- dissociation of adsorbed CHCCHC into 2 adsorbed CHC on Ru(10-15): harmonic transition-state theory on RPBE//rev-vdW-DF2 200 °C forward rate constant, log10(k/s⁻¹) 2.5, 300 °C forward rate constant, log10(k/s⁻¹) 4.5, 400 °C forward rate constant, log10(k/s⁻¹) 5.9, log₁₀(k_−1/s⁻¹), reverse step, per site with θ = 1 for each reacting adsorbate, T = 300 °C -5.4
- reaction Ir(acac)(CO)2* → Ir(CO)2* + acac* on Ir(111) precovered with 2.5 acac per nm², 1.61 nm² cell, acac: acetylacetonate: harmonic transition-state theory on optB88-vdW//rev-vdW-DF2 (remark: the same calculation in rev-vdW-DF2 missed its lab check on clean surfaces' barriers; DFT didn't follow the whole path; may be too fast, as any rise to the separated fragments isn't counted) 200 °C forward rate constant, log10(k/s⁻¹) -1.5, 300 °C forward rate constant, log10(k/s⁻¹) 0.9, 400 °C forward rate constant, log10(k/s⁻¹) 2.6, base-10 logarithm of the reaction probability per incident gas molecule at 300 °C, if not blocked by the layer -4.6
- the reaction CCHC(C)O* → CCC(C)O* + H* on Mo(321): harmonic transition-state theory on rev-vdW-DF2 (remark: this method missed its lab check on barriers) 200 °C forward rate constant, log10(k/s⁻¹) 4.9, 300 °C forward rate constant, log10(k/s⁻¹) 6.4, 400 °C forward rate constant, log10(k/s⁻¹) 7.4, log₁₀(k_−1/s⁻¹), reverse step, per site with θ = 1 for each reacting adsorbate, T = 300 °C 5.4
- the reaction SiH4* → SiH3* + H* on Rh(111) precovered with 1.9 acac per nm², 1.57 nm² cell, acac: acetylacetonate: harmonic transition-state theory on RPBE//rev-vdW-DF2 (remark: an adsorbed state may be short-lived; it may split as it lands; the saddle is mainly another motion than the bond's breaking; the reactant is unbound in this method, so this means little) 200 °C forward rate constant, log10(k/s⁻¹) 11.0, 300 °C forward rate constant, log10(k/s⁻¹) 11.2, 400 °C forward rate constant, log10(k/s⁻¹) 11.4
- dissociation of SiI₃OCH(CH₂N(CH₃)₂)(CH₃)* into SiI₂OCH(CH₂N(CH₃)₂)(CH₃)* and I* on Ni/Si-terminated NiSi(111): harmonic transition-state theory on r²SCAN+rVV10//rev-vdW-DF2 (remark: the same calculation in rev-vdW-DF2 missed its lab check on barriers; it probably has a faster way to split) 200 °C forward rate constant, log10(k/s⁻¹) 9.2, 300 °C forward rate constant, log10(k/s⁻¹) 9.9, 400 °C forward rate constant, log10(k/s⁻¹) 10.3, log₁₀(k_−1/s⁻¹), reverse step, per site with θ = 1 for each reacting adsorbate, T = 300 °C -5.3, log10 of the probability of reaction per surface impingement from the gas at 300 °C 0.0